Computed values

compound & symmetry & system & functional & remark & result \\
\hline
InGaZnO4 & P2/m & W on In's site, with its cations ordered, on the In site with 6 O neighbours at a mean 2.19 Å, net spin 1 μB at charge +2 and 2 μB at charge +1 & DD-r2SCAN & - & generalized coordinate change ΔQ, charge states +2/+1 1.87 amu^½ Å; largest single-atom relaxation between charge states +2 and +1 0.13 Å \\
Cu–Ta pair (neutral atoms, isolated) & - & lowest electronic state found, head-on collision, vs. center-of-mass energy & scalar-relativistic ωB97M-V & not checked against measurements; lacks spin-orbit coupling, which matters here & r_min(E = 1 eV) 1.897 Å; r_min(E = 3 eV) 1.769 Å; r_min(E = 10 eV) 1.553 Å; r_min(E = 30 eV) 1.322 Å; r_min(E = 100 eV) 1.074 Å \\
cubic yttrium oxide & Ia-3 & interstitial carbon atom & r2SCAN with HSE06 band edges & a lower state may be missing; the host's gap may be too narrow & (2+/+) charge transition level above the VBM 3.00 eV; (2+/+) charge transition level below the CBM 2.65 eV; (−/2−) charge transition level above the VBM 4.67 eV; (−/2−) charge transition level below the CBM 0.98 eV \\
amorphous HfO2 with 6.7 OH per nm² & - & full inhibitor layer of 2,2,6,6-tetramethyl-3,5-heptanedione (enol) (bound by Hthd + OH* → C11H19O2* + H2O), 1.19 nm² cell, 1.7 molecules per nm² & r2SCAN+rVV10 & one patch of a glass that a learned potential made & mean O–Hf bond distance between adsorbate and surface 2.19 Å; average total Bader charge of the largest chemisorbed fragment of a molecule -0.74 e; difference in cell dipole moment, inhibited minus uninhibited surface (positive if its positive end points outward) 0.80 e Å \\
Si on Ru's site in amorphous Ru37Ta37N26 & - & mean over sites & r2SCAN meta-GGA & not checked against measurements; a learned potential made the glass; only 2 sites gave a value; sites were chosen for an easy hop of the host's atom & barrier to jump into a neighbouring Ru vacancy 1.29 eV \\
NiSi & Pnma & Ag on Ni's site & optB86b-vdW on r2SCAN geometries & not checked against measurements & Ag impurity formation energy, referenced to bulk Ag and bulk Ni 2.42 eV \\
3C-silicon carbide & - & barium incorporated on the silicon sublattice & HSE06 hybrid DFT & - & nearest-neighbour distance d_NN of Ba (neighbour: C), charge +2 2.38 Å; magnitude of the Ba displacement from its lattice site for defect charge +2 0.01 Å; nearest-neighbour distance d_NN of Ba (neighbour: C), charge +1 2.37 Å; magnitude of the Ba displacement from its lattice site for defect charge +1 0.16 Å; nearest-neighbour distance d_NN of Ba (neighbour: C), charge 0 2.32 Å; magnitude of the Ba displacement from its lattice site for defect charge 0 0.30 Å \\
Si(100) (2×1) reconstructed surface with every dimer atom capped by one H & - & reaction butanal → C4H8O(H)* (in which the surface's Si-H bond parts, with what it took from the surface in brackets), lateral cell area: 1.18 nm² & optB88-vdW//r2SCAN+rVV10 & not checked against measurements & ΔE, separated reactants → adsorbed products, annealed surface -1.89 eV \\
amorphous gallium zinc oxide with an atomic Ga:Zn ratio of 1:2 & - & O atom (bonded to 2 Ga and 1 Zn; 3.54 Å from the defect) at interstitial H (charge -1; as a hydroxyl; nearest metals Zn at 2.3 Å, Zn at 2.4 Å, Ga at 2.6 Å, Ga at 2.6 Å and Ga at 2.9 Å) & LAK on r2SCAN geometries & such values missed their lab check; a learned potential made the glass; metals trap two of the electrons, and in HSE06 such forms are almost never as stable as charge +1 & ¹⁷O C_Q 4.71 MHz \\
α-quartz silica & - & arsenic incorporated on the silicon sublattice next to boron incorporated on the silicon sublattice, charge -1, spin 1/2, about C1 symmetry, nucleus: O with 1 Si at 1.61 Å and 1 As at 1.75 Å, 1.75 Å from the atom with the most spin & DD-PBE0 on HSE06 geometries & this charge is never the stable one & isotropic ¹⁷O hyperfine constant A_iso -22.2 MHz; b(¹⁷O) in A∥ = a + 2b -6.96 MHz; ¹⁷O quadrupolar coupling constant C_Q -7.79 MHz; atomic spin population (Voronoi partitioning) 0.036 electrons \\
gas-phase dissociative electron attachment e⁻ + MoMeCl4 → MoCl4⁻ + CH3 & - & - & ωB97M-V//ωB97X-D3(BJ) & not checked against measurements & thermochemical threshold at 0 K -2.01 eV \\
gas-phase protolysis Ni(CH2CHCH2)Cp + HI → Ni(CH2CHCH2)I + CpH & - & - & ωB97X-D3(BJ) & - & d(Ni-C) for the reacting bond of reactant 1 2.08 Å; BO_Mayer(Ni–C) of the reacting bond in reactant 1 1.74; Hirshfeld charge of Ni in the first reactant 0.10 e; d(H–I) of the reacting bond in the second reactant 1.61 Å; MBO(H–I) for the reacting bond in the second reactant 0.99 \\
the aqueous cleavage of the Si-O bond of Si(C3H7)(OH)2-OSiH3 (a cluster model of a low-k film or a silane's monolayer) by F⁻ & - & 3 further explicit waters, etchant at 1 mol/L, associative path & ωB97M-V/SMD//B3LYP-D4 & this method missed its lab check; the change with temperature is unreliable & largest free energy barrier at 80 °C measured from the reactants or any preceding minimum 78.3 kJ mol⁻¹; log10 of the pseudo-first-order Eyring rate constant per bond in s⁻¹ at 80 °C and 1 mol/L etchant 1.3 \\
a free-standing (101) film of 5 cation layers cut from tetragonal (P42/nmc) ZrO2 & - & indexed on a 3.6 × 3.6 × 5.2 Å cell, in-plane lattice relaxed, with areas as cut, bare & r2SCAN+rVV10 & not checked against measurements; the k-mesh can miss a band edge & E_ea relative to the bulk conduction-band edge (mean of both sides) 3.14 eV \\
wurtzite cadmium selenide & - & hydrogen incorporated on the selenium sublattice & r2SCAN+rVV10 & - & nearest-neighbour distance d_NN of H (neighbour: Cd), charge +1 1.91 Å; magnitude of the H displacement from its lattice site for defect charge +1 0.83 Å \\
In-Ga-Zn oxide (amorphous, 1:3:2 metal atomic ratio) & - & Ga atom (bonded to 4 O; 2.77 Å from the defect) at interstitial H (charge +1; as a hydroxyl; nearest metals Ga at 2.5 Å, Zn at 2.6 Å, Zn at 2.6 Å, Zn at 2.7 Å and Zn at 2.7 Å) & r2SCAN meta-GGA & such values missed their lab check; a learned potential made the glass & ⁷¹Ga C_Q 11.0 MHz; asymmetry parameter η of the electric field gradient tensor 0.69 \\